Computed values

compound	space group	theory	theoretical widest gap near the Fermi level [eV]	theoretical gap between filled and empty levels [eV]
KNaIn2I4	P2/m, no. 10	HSE06	2.950	2.950